Simulation summary

InGaZnO$_4$ with an amorphous structure, O atom (bonded to 2 In and 2 Ga at 1.96 to 2.17 Å), no defects, quench #7
functional: LAK on r2SCAN geometries
remark: such values missed their lab check; a learned potential made the glass
quadrupole coupling C_Q of ¹⁷O: 1.28 MHz

polar orthorhombic (Pca21) Hf0.5Zr0.5O2 with In on 12.5% of the cation sites and Nb on 12.5% of the cation sites, stress-free, one quasi-random Hf12Zr12In4Nb4O64 cell, single domain, axis 1 the long one and 3 along the polarization as counted from fluorite
functional: LDA
remark: not checked against measurements
elastic constant C11: 364 GPa
elastic constant C22: 383 GPa
elastic constant C33: 364 GPa
elastic constant C23: 132 GPa
elastic constant C13: 112 GPa
elastic constant C12: 151 GPa

substitutional In at a site 5.2 Å below the Rh(110) surface
functional: rev-vdW-DF2
height of In above the clean surface's top atoms: -5.23 Å
displacement of In from the lattice site: 0.00 Å
distance from In to the nearest Rh: 2.69 Å
Bader charge of In: 0.73 e
largest displacement of a host atom: 0.12 Å

a-InGaZnO (In:Ga:Zn = 1:1:2), Zn atom (bonded to 4 O; 2.91 Å from the defect) at interstitial H (charge -1; as a hydroxyl; nearest metals Zn at 2.3 Å, Zn at 2.5 Å, Zn at 2.6 Å, In at 2.9 Å and Zn at 2.9 Å)
functional: LAK on r2SCAN geometries
remark: such values missed their lab check; a learned potential made the glass; it may ionize in a larger cell; metals trap two of the electrons, and in HSE06 such forms are almost never as stable as charge +1; includes a lasting rearrangement of the glass
quadrupole coupling C_Q of ⁶⁷Zn: 19.2 MHz

GaEt3 adsorbed on hydroxylated bixbyite Y2O3(111), with 3.1 bridging OH per nm², coverage 0.52 per nm², intact
functional: r2SCAN+rVV10
remark: not checked against measurements
adsorption energy (negative if bound): -2.09 eV

GaP (F-43m), slip by 1/2[1-10] on (111), in the shuffle set
functional: HSE06 on r2SCAN geometries
remark: not checked against measurements
unstable stacking fault energy (also relaxed sideways): 1466 mJ/m²

reaction Al(N(CH3)2)(C2H5)* → Al(N(CH3)2)* + C2H5* on Al/Sc-terminated Al3Sc(111)
functional: RPBE//rev-vdW-DF2
remark: this method puts whole depositions too far uphill
reaction energy (each species adsorbed separately): 0.39 eV

antipolar orthorhombic (Pbca) Hf0.5Zr0.5O2 with Y on 6.25% of the cation sites and compensating vacancies on 1.56% of the O sites, clamped to the polar phase's (001) plane at +1% biaxial strain, in its own lowest orientation, one quasi-random Hf15Zr15Y2O63 cell
functional: r2SCAN+rVV10
remark: not checked against measurements
calculated band gap (counting any defect levels): 3.96 eV